compound; space group; system; method; remark; result
thorium nitride iodide; P4/nmm; -; the RPA on parting layers (on PBEsol's orbitals, with r2SCAN+rVV10's spacing and relaxation); -; exfoliation energy by the RPA 12.2 meV/Å²
K₆CdBr₈; Fm3̄m; -; r2SCAN+rVV10; -; formation energy -1.78 eV/atom
double perovskite Sr₂ZnMoO₆; I4/m; (100) facet; r2SCAN+rVV10; about 0.6 eV more on a face of like energy; "semilocal electron affinity 3.91 eV; semilocal ionisation energy 6.38 eV"
Ba5BiIr4O18; P1; -; r2SCANh; the magnetic order is undecided; "largest atomic moment 1.02 μB; magnetisation 0.03 T; lead of parallel spins over the best other order -48 meV per magnetic atom"